Simulation summary

crystal  case  functional  remark  result
clean a-HfO2 surface  reaction Ru(tmm)(CO)3 → Ru(tmm)(CO)2* + CO (Ru(tmm)(CO)3 = tricarbonyl(trimethylenemethane)ruthenium), 1.19 nm² cell  optB88-vdW//r2SCAN+rVV10  r2SCAN+rVV10 missed its lab check on barriers; one patch of a glass that a learned potential made  transition-state energy (relative to the separated reactants) 0.13 eV
amorphous SiO2 with 4.1 OH per nm²  bis(N,N'-diisopropylacetamidinato)manganese adsorbed, 1.45 nm² cell, gas at 10 Pa  transition-state theory on rev-vdW-DF2//r2SCAN+rVV10  not checked against measurements; one patch of a glass that a learned potential made; the slab has a lower form  log10 of the equilibrium fractional coverage by the intact molecule, ignoring reactions (250 °C) -2.9
bare TiN(100) surface  reaction AlHMe2 → C2H6Al* + H* (by C-H scission, on the surface's metal atoms; AlHMe2 = hydridodimethylaluminium) at a full inhibitor layer of aniline (bound by aniline → C6H6N* + ½ H2; 4.5 per nm²), 1.78 nm² cell  rev-vdW-DF2//r2SCAN+rVV10  not checked against measurements; an unconfirmed saddle  transition-state energy (relative to the separated reactants) 2.05 eV; activation barrier (from the adsorbed state) 2.50 eV; shift of the transition-state energy by the inhibitor (inhibited less uninhibited surface, each at its best site) 2.43 eV
clean (110) surface of tungsten  tetrakis(dimethylamido)hafnium adsorbed on a full inhibitor layer of octylphosphonic acid (bound by OctPO3H2 → PC8H18O3* + ½ H2; 5.4 per nm²), less one molecule per cell,, 1.48 nm² cell, gas at 10 Pa  transition-state theory on r2SCAN+rVV10  not checked against measurements; the reference layer relaxed to a lower form; with estimated vibrations  log10 of the equilibrium fractional coverage by the intact molecule, ignoring reactions (250 °C) -10.7